Computed values

[optB88-vdW//r²SCAN+rVV10] Si(110) surface with each topmost Si atom capped by one hydrogen atom, reaction Si-H* + PH3 → Si-PH2* + H2, 1.25 nm² cell (remark: r2SCAN+rVV10 missed its lab check on barriers): activation energy E_a referenced to the adsorbed state = 2.21 eV, apparent barrier (transition state vs. separated reactants) = 2.00 eV
[rev-vdW-DF2//r²SCAN+rVV10] Cu2O(100) with 5.6 bridging OH per nm² (a model of copper's native oxide), reaction MoCp2H2 → MoH(C5H5)2* + H* (MoCp2H2 = bis(cyclopentadienyl)dihydridomolybdenum), 1.43 nm² cell (remark: r2SCAN+rVV10 missed its lab check on barriers; a lower path may exist): activation energy E_a referenced to the adsorbed state = 1.70 eV, apparent barrier (transition state vs. separated reactants) = 0.84 eV
[rev-vdW-DF2//r²SCAN+rVV10] bare Co(0001), reaction C2H3O2* → CH3* + CO2 at a full inhibitor layer of acetic acid (bound by AcOH → C2H3O2* + ½ H2; 6.8 per nm²), 1.47 nm² cell (remark: r2SCAN+rVV10 missed its lab check on layers' densities and losses; other bonds change too): energy barrier to reaction = 2.19 eV, ΔE_rxn (adsorbed products) = 1.44 eV, reaction energy ΔE, products fully separated = 1.20 eV, by-product desorption energy = -0.24 eV
[HSE06-D3(BJ)//r²SCAN+rVV10 with a CCSD(T) cluster correction] amorphous SiO2 with a surface Si-CH3 density of 4.1 nm⁻², etch step (*O)3Si(CH3) + H2O(g) → (*O)3Si(OH) + CH4(g) (H2O replacing CH3), at the Si that starts bonded to O at 1.62, O at 1.64, O at 1.67 and C at 1.85 Å, whose 1.85 Å bond breaks, 1.45 nm² cell (remark: r2SCAN+rVV10 missed its lab check on barriers; may include the release of crowding strain; one patch of a glass that a learned potential made; one site of one small amorphous model): forward barrier from the adsorbed state = 2.34 eV, E(TS) − E(separated reactants) = 2.01 eV, reverse barrier height measured from the adsorbed product state = 3.46 eV
[rev-vdW-DF2//r²SCAN+rVV10] NiAl(110) surface carrying 1.1 Cl atoms per nm² on its terrace, etch step *Al + *Cl → AlCl(g) (the Al is an adatom, and takes Cl from the terrace), 0.92 nm² cell (remark: not checked against measurements; a higher saddle may lie on the way): kinetic barrier = 0.02 eV, E_a,rev (from the adsorbed products) = 1.16 eV, overall energy barrier, desorption included (largest energy rise from any state to any later state) = 2.31 eV
[r²SCAN+rVV10] Si40O40N18C10H14 model of amorphous SiOCN with 11 at.% hydrogen, reaction Si-N + H2O → Si-OH + H-N of one molecule with one Si-N bond, at the bond with the lowest transition state found (remark: barely checked against measurements; the glass is a bond-switching model; probably about 0.2 eV too low, to judge by coupled cluster on molecules; the attacked bond doesn't fully break): ΔE‡ relative to the molecule's lowest minimum beside the bond = 0.78 eV
[HSE06-D3(BJ)//r²SCAN+rVV10] Si0.5Ge0.5(100)-(2×1), with one H on each dimer atom, reaction Ge-H* + BCl3 → Ge-Cl* + BHCl2, 1.22 nm² cell (remark: r2SCAN+rVV10 missed its lab check on barriers; one random arrangement of the alloy): activation energy E_a referenced to the adsorbed state = 0.44 eV, apparent barrier (transition state vs. separated reactants) = 0.05 eV
[r²SCAN+rVV10] amorphous Si3N4 surface with 4.3 NH2 nm⁻² and 4.3 NH nm⁻², reaction N-H* + SiPh(OMe)3 → N-SiPh(OMe)2* + MeOH (SiPh(OMe)3 = trimethoxy(phenyl)silane), 1.16 nm² cell (remark: this method missed its lab check on barriers; its edge-sharing tetrahedra may be unusually reactive; one patch of a glass that a learned potential made; the adsorbed and transition states count from slightly different forms of the surface; the slab has a lower form): activation energy E_a referenced to the adsorbed state = 1.32 eV